1. a-SiO2-coated a-InGaZnO4 (model structure 2), Si atom (bonded to 4 O at 1.59 to 1.63 Å; 6.2 Å into the amorphous SiO2 from the interface) in a stack: PBEsol ΔSCF on HSE06 geometries (remark: atoms' shifts narrowly missed their lab check; one small model of the interface; the frozen core made Si's shifts 12% too large in test molecules) Si 2p core-level shift with respect to the mean binding energy in the a-SiO2 interior -0.27 eV, initial-state Si 2p CLS (vs. a-SiO2 interior average) -0.31 eV, Si 2p binding-energy shift due to final-state effects (reference: average line inside the amorphous SiO2 film) 0.04 eV
2. Ni grown pseudomorphically on the clean TiN(100) surface: r²SCAN+rVV10 (remark: this method missed its lab check on wetting) layer 1 addition energy per atom, relative to the equilibrium bulk metal (negative: wets) 1.17 eV, energy per atom to add ML 2, referenced to strain-free bulk metal -0.01 eV, energy per atom to add ML 3, referenced to strain-free bulk metal 0.04 eV, difference in surface energy between the 1 ML-covered and clean substrate, film atoms referenced to the bulk metal 2.10 J m-2, Eb per atom at 1 ML vs. free atoms (positive = bound) 3.68 eV